Calculated properties

formula, space group, functional, remark, result
hcp Re, P63/mmc, DFT-r2SCAN, doubtful, density of states within about 0.2 eV of the Fermi energy 0.796 states/eV per atom
NiWMoAl, F-43m, DFT (LDA), -, density of states within about 0.2 eV of the Fermi energy 0.837 states/eV per atom; average electron speed at the Fermi level 3.107 10⁵ m/s
TiVC2, P4/mmm, DFT-PBEsol, -, density of states within about 0.2 eV of the Fermi energy 0.408 states/eV per atom; average electron speed at the Fermi level 4.461 10⁵ m/s; Hill-averaged shear modulus G_H 217.4 GPa; Hill Young's modulus E_H 524.0 GPa; second-order elastic constant C11 570.4 GPa; second-order elastic constant C12 191.7 GPa
Mg3Sn2S2, R-3m, DFT-PBEsol, -, density of states within about 0.2 eV of the Fermi energy 0.387 states/eV per atom; second-order elastic constant C11 48.85 GPa; second-order elastic constant C12 25.29 GPa; second-order elastic constant C13 32.94 GPa; second-order elastic constant C33 100.6 GPa; second-order elastic constant C44 1.79 GPa